DFT results

optB88-vdW//r2SCAN+rVV10 gives MoO2Br2 adsorbed on amorphous Si3N4 surface with 4.3 NH2 nm⁻² and 4.3 NH nm⁻² (surface cell area 1.16 nm²) (remark: not checked against measurements; one patch of a glass that a learned potential made; the slab has a lower form) an adsorption energy of the intact molecule, negative when bound of -1.52 eV.
r2SCAN+rVV10 predicts that MoCl5 adsorbed on a full inhibitor layer of butylphosphonic acid (bound by BuPO3H2 + OH* → PC4H10O3* + H2O; 0.7 per nm²) on SiOCH model surface of methylated a-SiO2 (2.8 Si-CH3/nm², 1.4 OH/nm²) (surface cell area 1.45 nm²) (remark: not checked against measurements; one patch of a glass that a learned potential made; the slab may have a lower form) has an adsorption energy of the intact molecule, negative when bound of -1.42 eV.
r2SCAN+rVV10 gives pyrrole adsorbed on bare Mo(110) surface (surface cell area 1.12 nm²) an adsorption energy of the intact molecule, negative when bound of -2.50 eV.
r2SCAN+rVV10 gives (cyclopentadienyl)tris(dimethylamido)hafnium adsorbed on a full inhibitor layer of methanethiol (bound by MeSH → CH3S* + ½ H2; 8.1 per nm²), less one molecule per cell, on bare W(110) (1.48 nm² cell) (remark: not checked against measurements; the reference layer relaxed to a lower form) an adsorption energy of the intact molecule, negative when bound of -0.73 eV.
r2SCAN+rVV10 gives bis(cyclopentadienyl)dihydridomolybdenum adsorbed on a full inhibitor layer of aniline (bound by aniline + OH* → C6H6N* + H2O; 4.5 per nm²), less one molecule per cell, on amorphous Al2O3 surface bearing 7.2 OH groups per nm² (surface cell area 1.11 nm²) (remark: not checked against measurements; one patch of a glass that a learned potential made; the slab has a lower form) an adsorption energy of the intact molecule, negative when bound of -0.68 eV.
optB88-vdW//r2SCAN+rVV10 gives MoO2Cl2 adsorbed on a full inhibitor layer of hexamethyldisilazane (bound by SiMe3(NHSiMe3) → Si2C6H18N* + ½ H2; 1.7 per nm²) on pristine (100) surface of TiN (surface cell area 1.78 nm²) (remark: not checked against measurements; its electronic state is in doubt) an adsorption energy of the intact molecule, negative when bound of -3.29 eV.
HSE06-D3(BJ)//r2SCAN+rVV10 predicts that tetrakis(dimethylamido)hafnium adsorbed on AlN(0001), with NH2 on three in four of the top Al atoms and NH3 on the rest (1.00 nm² cell) (remark: not checked against measurements; the polar slab has an unscreened field) has an adsorption energy of the intact molecule, negative when bound of -0.80 eV.
rev-vdW-DF2//r2SCAN+rVV10 gives tricarbonyl(trimethylenemethane)ruthenium adsorbed on a full inhibitor layer of benzotriazole (bound by benzotriazole → C6H5N3*; 1.9 per nm²), less one molecule per cell, on bare Ru(0001) surface (surface cell area 1.57 nm²) (remark: not checked against measurements) an adsorption energy of the intact molecule, negative when bound of -3.09 eV.
r2SCAN+rVV10 predicts that (benzene)(1,3-cyclohexadiene)ruthenium adsorbed on bare Co(0001) surface (surface cell area 0.84 nm²) (remark: crowded by its periodic images; the adsorbed molecule has a nearly broken bond) has an adsorption energy of the intact molecule, negative when bound of -2.34 eV.
HSE06-D3(BJ)//r2SCAN+rVV10 predicts that bis(acetylacetonato)dicarbonylruthenium adsorbed on Cu2O(100) with 5.6 bridging OH per nm² (a model of copper's native oxide) (1.43 nm² cell) (remark: not checked against measurements) has an adsorption energy of the intact molecule, negative when bound of -1.20 eV.
rev-vdW-DF2//r2SCAN+rVV10 gives butanethiol adsorbed on 2×1-reconstructed Si(100) with both atoms of each dimer terminated by one H apiece (surface cell area 1.18 nm²) (remark: not checked against measurements) an adsorption energy of the intact molecule, negative when bound of -0.38 eV.
ωB97M-V//r2SCAN+rVV10 predicts that HfCl4 adsorbed on a full inhibitor layer of ethanethiol (bound by EtSH + OH* → C2H5S* + H2O; 3.3 per nm²) on amorphous HfO2 surface bearing 6.7 OH groups per nm² (surface cell area 1.19 nm²) (remark: not checked against measurements; includes a rearrangement of the surface; one patch of a glass that a learned potential made) has an adsorption energy of the intact molecule, negative when bound of -1.62 eV.
optB88-vdW//r2SCAN+rVV10 gives MoO2Cl2 adsorbed on a full inhibitor layer of butanethiol (bound by BuSH + OH* → C4H9S* + H2O; 3.1 per nm²) on amorphous Ta2O5 surface bearing 4.7 OH groups per nm² (surface cell area 1.27 nm²) (remark: not checked against measurements; includes a rearrangement of the surface; one patch of a glass that a learned potential made; the slab has a lower form) an adsorption energy of the intact molecule, negative when bound of -0.92 eV.
optB88-vdW//r2SCAN+rVV10 gives HfCl4 adsorbed on a full inhibitor layer of methanesulfonic acid (bound by MeSO3H → CH3SO3* + ½ H2; 5.4 per nm²) on bare Cu(111) surface (surface cell area 1.48 nm²) (remark: not checked against measurements; the reference layer relaxed to a lower form) an adsorption energy of the intact molecule, negative when bound of -1.12 eV.
r2SCAN+rVV10 gives tetrakis(dimethylamido)titanium adsorbed on a full inhibitor layer of bis(dimethylamino)dimethylsilane (bound by SiMe2(NMe2)2 + H* → SiC4H12N* + C2H7N; 2.0 per nm²) on amorphous TiO2 with 4.1 OH per nm² (1.46 nm² cell) (remark: not checked against measurements; one patch of a glass that a learned potential made) an adsorption energy of the intact molecule, negative when bound of -0.87 eV.
rev-vdW-DF2//r2SCAN+rVV10 gives bis(cyclopentadienyl)ruthenium adsorbed on clean TiSi2(001) with the C54 structure (surface cell area 1.57 nm²) (remark: not checked against measurements; includes a rearrangement of the surface; the adsorbed molecule has a nearly broken bond; the slab has a lower form) an adsorption energy of the intact molecule, negative when bound of -2.10 eV.